Simulation summary

Crystal; Space group; Case; Method; Remark; Result
tetragonal BaFe2As2; I4/mmm, No. 139; Ca(Ba) center, substituted fraction x = 1/5; DFT-r2SCAN; -; "cell parameter a 3.921 Å; unit-cell edge length c 12.39 Å; mean dopant–neighbour distance over the 22 closest atoms 3.651 Å; per-atom volume change ΔV/V_0 -2.233 %"
InSnSe3; -; Vac(Sn)^{0} center in a sheet, simulation box of 30 atoms; DFT-HSE06; doubtful: the run may have ended in a false, metastable or unconverged electronic or spin state; "theoretical largest eigenvalue gap in the neighborhood of the Fermi level 1.502 eV; theoretical HOMO-LUMO gap 0.000 eV"